First-principles data

Task: estimate the OFR2 result for LiFeZr2O6 (R3).
Answer: formation energy -2.68 eV atom⁻¹

Q: What does r2SCAN give for ScAlTa2O8 (Imm2)?
A: The average volume per atom is 11.1 Å3/atom.

Task: estimate the r2SCAN result for Ba2Ni2In (R-3m) (P = 1 GPa).
Answer: average volume per atom 31.8 Å3/atom

Q: What does r2SCAN give for In5N2P2As (Imm2) (remark: without LO-TO splitting)?
A: The maximum zone-center phonon frequency (no LO-TO splitting) is 481 cm-1.

Q: What does MS-B86bl give for SrCaAuGa (R3m)?
A: The DOS near E_F (about ±0.2 eV) is 0.694 states/eV per atom and the ⟨v_F⟩ is 4.433 10⁵ m/s.

Q: What does r2SCAN give for Pb4CdSTe4 (R3m) (shear strain of +2.4% between the [11-20] and [1-100] directions)?
A: The min. optical phonon freq. at Γ (imag. as negative) is 24.96 cm-1.

Q: What does r2SCAN+D3(BJ) give for Mg2BiSbO6 (R-3)?
A: The min. optical phonon freq. at Γ (imag. as negative) is 102.2 cm-1, the average high-frequency dielectric constant is 4.145, the mean long-wavelength refractive index is 2.036 and the birefringence (n_e − n_o) is 0.182.

Q: What does HSE06 give for SnSi5 (Imm2) (-1.5% [001] uniaxial strain)?
A: The calculated minimum direct band gap is 1.104 eV.

Task: estimate the LDA result for Sn5C4Ge (I-4) (remark: doubtful).
Answer: conduction-band effective mass 0.27 m_0

Task: estimate the PET-OMat-S (machine-learned potential) result for Ti4Co3Cu (Pmmm).
Answer: average volume per atom 13.5 Å3/atom

Q: What does PBEsol+SOC give for CuAgSe4O10 (P-1)?
A: The net magnetization is 0.00 μ_B/atom.

Q: What does PBEsol give for SrGa3 (R-3m)?
A: The formation energy is -0.36 eV atom⁻¹.